Calculated properties

Si randomly substituted for Ti in TiSi2 (Cmcm) (c = 6.1/100 per lattice site, or 18% relative to Ti sites only) was studied in GGA-PBEsol (remark: many defects may have changed form on relaxing), where its shortest distance from Ti to the nearest Ti equals 3.18 Å, its shortest distance from Ti to the nearest Si equals 2.46 Å and its shortest distance from Si to the nearest Si equals 2.28 Å.